Simulation summary

HSE06 run on monoclinic HfO2 [P21/c], N on O's site next to Sr on Hf's site, charge +2, spin 1/2, on the O site with 3 Hf at a mean 2.08 Å, about C1 symmetry, nucleus: Hf with 7 O at 2.03 to 2.36 Å, 3.24 Å from the atom with the most spin (remark: the isotropic part lacks core polarization) finished: Hf-177 isotropic HFCC = 17.1 MHz, axial part (A∥ − A_iso)/2 of the ¹⁷⁷Hf hyperfine tensor = 1.83 MHz
RPBE on r2SCAN geometries run on RhAl [Pm-3m], Sn migration by the vacancy mechanism, on Al's site, paired with a vacancy of Al (remark: the same calculation in r2SCAN missed its lab check) finished: diffusion activation energy at constant vacancy concentration = 1.61 eV
r2SCAN+rVV10 run on adsorbate-free Mo(110), gain peak (mostly the bend of CH bonded to two C and N) in the infrared difference spectrum (after less before, reacting groups only, field normal to the surface, 20 cm-1 line width) of the step SiH3(NiPr2) → SiH3* + NiPr2*, A_cell = 1.1 nm² (remark: not checked against measurements; the product may have lower forms) finished: IR intensity gained per cell (single-line equivalent at equal height) = 8.2 km/mol
r2SCAN+rVV10//rev-vdW-DF2 run on reaction RuCl4* + AlCl3* → AlCl4* + RuCl3* on the Al/Ru-terminated RuAl(110) surface (remark: the same calculation in rev-vdW-DF2 missed its lab check; close to its periodic image, so may depend on the cell's size; only an estimate, as no saddle converged; the slab's lower magnetic state isn't used; further bonds break past the saddle; the top lies below the separated reactants or products) finished: energy barrier measured from the isolated adsorbed reactants = 0.94 eV
PBEsol at r2SCAN's lattice run on 3C-carborundum [F-43m], Si vacancy defect neighboring antisite C on the Si sublattice (Vac_Si–C_Si), 3C polytype, charge -1, Cs symmetry, local vibrational mode: the 2nd highest of 3, in a phonon gap (remark: its lab check passed, but had no case like this) finished: wave number within the harmonic approximation = 704 cm⁻¹
PBEsol ΔSCF on r2SCAN+rVV10 geometries run on a-SiO2 with 2.1 OSiMe3/nm² and 2.1 OH/nm², O atom (in C3H6O; bonded to C, and to Si of the surface) of reacted acetone (turned into C4H9O (with CH3 from the slab, on Si)), coverage 0.69 × 10¹⁴ cm⁻² (remark: its lab check passed, but had no case like this; one small patch, and a learned potential made the glass; the surface is metastable, as it has a lower form; other products may be lower) finished: BE(O 1s) relative to E_vac of the surface prior to adsorption (single-line experimental calibration) = 536.52 eV, O 1s binding energy shift relative to the substrate peak = -1.02 eV
transition-state theory with Eckart tunneling on ωB97M-V//ωB97X-D3(BJ) run on gas-phase ligand exchange MoCp2Cl2 + Si2H6 → MoHCp2Cl + SiH3SiH2Cl (remark: not checked against measurements) finished: common logarithm of the high-pressure limiting rate coefficient in cm³ molecule⁻¹ s⁻¹ at 100 °C = -33.1, common logarithm of the high-pressure limiting rate coefficient in cm³ molecule⁻¹ s⁻¹ at 200 °C = -29.3, common logarithm of the high-pressure limiting rate coefficient in cm³ molecule⁻¹ s⁻¹ at 300 °C = -26.9, common logarithm of the high-pressure limiting rate coefficient in cm³ molecule⁻¹ s⁻¹ at 400 °C = -25.1
HSE06+rVV10 on r2SCAN+rVV10 geometries run on single Sr atom on freestanding 1H-phase MoS2 monolayer with both S atoms removed from each of two neighbouring columns (remark: not checked against measurements; assumes that the spin changes freely; a lower state that displaces an atom of the sheet isn't counted) finished: through-sheet diffusion barrier from the deepest site = 4.23 eV
LAK ΔSCF on r2SCAN geometries run on amorphous indium zinc oxide with an atomic In:Zn ratio of 5:1, Zn atom (neighbours O at 1.99, 2.00 and 2.06 Å; H at 1.62 Å; nearest metal In at 3.13 Å; 1.62 Å from the defect) at an O vacancy holding one H (charge +1; as H on metal; the missing O was bonded to 2 In and 1 Zn; nearest metals Zn at 1.9 Å, In at 2.2 Å, In at 2.6 Å, Zn at 2.7 Å and In at 3.3 Å) (remark: not checked against measurements; a learned potential made the glass; includes a lasting rearrangement of the glass; without the cell's charged background, about 0.2 eV higher per unit of positive charge) finished: Zn 2p BE shift vs. mean Zn BE of the defect-free film = 0.37 eV
DD-PBE0 on r2SCAN geometries run on Ag atom inserted into amorphous Zr2Al2O7, in charge state 0, mean value across supercells (remark: not checked against measurements; a learned potential made the glass; charge or spin leaves the guest in some cells) finished: energy barrier to migrate 10 Å from the most stable site = 2.35 eV
LAK on r2SCAN geometries run on amorphous indium gallium oxide with an atomic In:Ga ratio of 1:5, O atom (bonded to 1 In and 2 Ga; 3.04 Å from the defect) at an O vacancy (charge 0; the missing O was bonded to 1 In and 2 Ga; nearest metals Ga at 1.4 Å, In at 1.7 Å, Ga at 2.6 Å, Ga at 3.5 Å and Ga at 3.5 Å) (remark: such values missed their lab check; a learned potential made the glass; includes a lasting rearrangement of the glass) finished: ¹⁷O quadrupolar coupling constant C_Q = 4.31 MHz
harmonic transition-state theory on RPBE//rev-vdW-DF2 run on the reaction SiH2I2* → SiHI2* + H* on Ni/Si-terminated NiSi(111) precovered with 8.6 CO per nm², 1.16 nm² cell (remark: the surface itself rearranges; it may split as it lands; the layer rearranges into a higher form than its reference, and a lower one may exist; the barrier may be too low, as DFT didn't follow the whole path; the reactant is unbound in this method, so this means little) finished: log10 kf(200 °C) in s⁻¹ = -17.8, log10 kf(300 °C) in s⁻¹ = -12.5, log10 kf(400 °C) in s⁻¹ = -8.8
r2SCAN+rVV10 run on one CH4 molecule on free-standing monolayer h-BN with a 13-atom hole (the three rings about one B) whose 9 rim atoms each carry one H, saddle-point configuration for penetration finished: 7th highest harmonic vibrational frequency of the guest with the sheet fixed = 1316 cm⁻¹, 8th highest harmonic vibrational frequency of the guest with the sheet fixed = 1314 cm⁻¹, 9th highest harmonic vibrational frequency of the guest with the sheet fixed = 1309 cm⁻¹, 10th highest harmonic vibrational frequency of the guest with the sheet fixed = 195 cm⁻¹, 11th highest harmonic vibrational frequency of the guest with the sheet fixed = 138 cm⁻¹, imaginary wavenumber of the unstable mode along the path with the membrane kept stationary = 116 cm⁻¹
rev-vdW-DF2 run on CH2C(O)CHC(C)O adsorbed on Rh(100) (remark: this method missed its lab check) finished: formation energy E_f with respect to gaseous CH4, H2O and H2 = 5.14 eV
rev-vdW-DF2 run on SiHCl3* ⟶ SiHCl2* + Cl* on a 15.8 nm⁻² Si-precovered, Si-terminated PtSi(011) surface (b < a < c), lateral cell area: 1.58 nm² (remark: this method missed its lab check on clean surfaces' barriers; the search may have missed a lower arrangement of the layer; the saddle is mainly another motion than the bond's breaking; the clean surface's value is doubtful; it binds differently on the clean surface) finished: transition-state destabilization relative to the clean surface, both energies referenced to the gas (positive = less stable) = -0.06 eV
DD-r2SCAN run on HfZrO4 [Pc], interstitial N, net spin 0 μB at charge +5 and 1 μB at charge +4, in a metastable form at charge +4 (remark: one charge is never the lowest (negative U); an unsure charge correction; a lower structure may be missing; such values missed their lab check) finished: vertical photoluminescence energy for electron capture at charge +5 = 0.82 eV
HSE06 ΔSCF on r2SCAN+rVV10 geometries run on bare, unpassivated (110) GaAs, Si atom (bonded to H and 3 N) of intact adsorbed SiH(NMe2)3, coverage 0.74 × 10¹⁴ cm⁻² (remark: its lab check passed, but had no case like this) finished: BE(Si 2p3/2) relative to E_vac of the surface prior to adsorption (single-line experimental calibration) = 106.78 eV
r2SCAN+rVV10 run on Zn4 cluster on Ti(0001), best structure from the search, no reaction with the substrate (remark: this method missed its lab check; a larger cell may hold a lower, longer shape; the slab's magnetism may be an artefact; a cluster changed between flat and heaped in this method) finished: per-atom dissociation energy of the supported cluster into isolated adatoms = 0.16 eV, detachment energy of one atom to an isolated adatom = 0.17 eV, E_form per atom (vs. bulk metal) = -0.19 eV, Eb/n relative to isolated gas-phase atoms (positive = bound) = 1.87 eV, fragmentation energy into adsorbed clusters of 2 and 2 atoms = 0.28 eV
CCSD(T)//ωB97X-D3(BJ) run on electron-induced heterolytic cleavage AlH2(NiPr2) → AlH(NiPr2)⁺ + H⁻ in the gas phase (remark: not checked against measurements) finished: thermodynamic threshold (T = 0 K) = 8.81 eV
r2SCAN run on amorphous indium zinc oxide with an atomic In:Zn ratio of 1:5, O atom (bonded to 1 In and 3 Zn; 3.22 Å from the defect) at an O vacancy holding one H (charge +1; as H on metal; the missing O was bonded to 4 Zn; nearest metals Zn at 1.9 Å, Zn at 2.0 Å, Zn at 2.1 Å, Zn at 3.1 Å and Zn at 3.1 Å) (remark: such values missed their lab check; a learned potential made the glass) finished: ¹⁷O quadrupolar coupling constant C_Q = -1.63 MHz, η (EFG) = 0.76
RPBE//r2SCAN+rVV10 run on initially bare ZrN(100), after adsorbing 19.1 O per nm², removal of one surface atom as Zr(g), 0.84 nm² cell (remark: not checked against measurements; a rebuilt layer, which a real surface needn't reach; an upper bound; the slab may be too thin) finished: lowest removal energy found among the sites, with any ligands supplied by the surface = 11.89 eV
RPBE//rev-vdW-DF2 run on the reaction CH3CH2I* → CH2CH2I* + H* on Ru(0001) precovered with 4.9 I per nm², 1.02 nm² cell finished: transition-state energy referenced to the vapour-phase reactant = 2.05 eV
HSE06 on r2SCAN geometries run on amorphous gallium zinc oxide with an atomic Ga:Zn ratio of 1:2, O atom (bonded to 1 Ga and 2 Zn; 2.87 Å from the defect) at an O vacancy holding two H (charge 0; as two H on metals; the missing O was bonded to 2 Ga and 1 Zn; nearest metals Zn at 1.7 Å, Ga at 2.3 Å, Ga at 2.3 Å, Zn at 3.4 Å and Ga at 3.4 Å) (remark: such values missed their lab check; a learned potential made the glass) finished: ¹⁷O quadrupolar coupling constant C_Q = 5.65 MHz
ωB97X-D3(BJ) run on transition state for conversion of SiH2IN(CH3)2 and HI into SiHI2N(CH3)2 and H2 by homogeneous vapor-phase protonolysis, singlet pathway finished: forming H–H bond length = 0.86 angstrom, Mayer bond order for the newly forming hydrogen–hydrogen bond = 0.53
r2SCAN+rVV10 run on shorted metal/ferroelectric/metal capacitor with a tetragonal PbTiO3 (001) film (space group P4mm) between a SrO-ended SrRuO3(001) bottom contact and an Au(001) top contact, 17 cation planes thick, ending in TiO2, cubic perovskite SrRuO3 and fcc Au strained to fit the film, abrupt single-domain model, polarized away from the top interface, reached by spontaneous reversal from the opposite polarity, at the interface that the polarization points away from (remark: not checked against measurements; the top electrode is strained by up to 5.7%) finished: interfacial separation (outermost film cations to first electrode plane) = 2.56 angstrom, buckling Δz of the first electrode plane = 0.00 angstrom, areal charge density σ of the nearer electrode half from Bader analysis = 1.40 e/nm², average atoms-in-molecules (AIM) charge q(O) of the film's outermost oxygen = -1.16 e, signed distance from the film's outermost cation plane to its outermost oxygen atom (outward positive) = 0.25 angstrom
RPBE + harmonic transition-state theory on rescaled r2SCAN geometries and vibrations run on W2C (tungsten semicarbide) [P-31m], interstitial O (O_i) diffusion, parallel to the (001) plane, where diffusion is fastest, p(O2) = 1 bar, dilute limit, compound formation neglected (remark: not checked against measurements) finished: log10 P (permeability in atoms/m/s, T = 100 °C) = 2.6, log10 P (permeability in atoms/m/s, T = 400 °C) = 9.1, log10 P (permeability in atoms/m/s, T = 800 °C) = 12.1
optB86b-vdW on r2SCAN geometries run on TaC [Fm-3m], interstitial Cr (remark: not checked against measurements) finished: dissolution energy of Cr, referenced to bulk Cr = 6.98 eV
RPBE on r2SCAN geometries run on TiB2 (titanium diboride) [P6/mmm], substitutional Bi impurity at the B site (Bi_B), rich limits from the elemental reference phases or the onset of spontaneous vacancy formation, neglecting secondary compound phases (remark: not checked against measurements; may not be converged with the cell's size) finished: solution energy of Bi under Ti-rich conditions, relative to bulk Bi = 10.43 eV, solution energy of Bi under B-rich conditions, relative to bulk Bi = 11.98 eV
HSE06 ΔSCF on r2SCAN+rVV10 geometries run on hydroxylated (0001) surface of wurtzite ZnO with 5.6 bridging OH groups per nm², Cl atom (bonded to Al) of intact adsorbed AlCl3, coverage 0.92 × 10¹⁴ cm⁻² (remark: its lab check passed, but had no case like this; the slab has an unscreened polarization field; partly dissociated, with a bond stretched by over 18%; the slab's own field lowers the top's lines by roughly 0.2 eV against the substrate's; at best metastable, as a reacted form is lower; a bond of the surface opens) finished: BE(Cl 2p3/2) relative to E_vac of the surface prior to adsorption (single-line experimental calibration) = 201.75 eV
HSE06 run on stibnite antimony(III) sulfide, P interstitial defect (P_i) (remark: a lower state may be missing; this method missed its lab check) finished: maximum stable charge state = 5 e
G0W0@ωB97X-D3(BJ)//ωB97X-D3(BJ) run on gaseous MoCl3(PMe3)2, name: trichlorobis(trimethylphosphine)molybdenum (remark: not checked against measurements) finished: IE of occupied level 7, numbered from the top with degenerate levels merged = 9.9 eV, IE of occupied level 8, numbered from the top with degenerate levels merged = 10.2 eV, IE of occupied level 9, numbered from the top with degenerate levels merged = 10.5 eV, IE of occupied level 10, numbered from the top with degenerate levels merged = 10.7 eV, IE of occupied level 11, numbered from the top with degenerate levels merged = 10.7 eV, IE of occupied level 12, numbered from the top with degenerate levels merged = 10.9 eV
r2SCAN + T-matrix and Boltzmann transport run on zinc-blende aluminium arsenide, F interstitial defect (F_i), defect charge -1, concentration 1e20 cm⁻³, carrier-phonon scattering not included (remark: this method missed its lab check on dopants that give free carriers; the defect's scattering is probably a little low) finished: κL (300 K, massless defect, IFC perturbation only) = 47.7 W/(m K)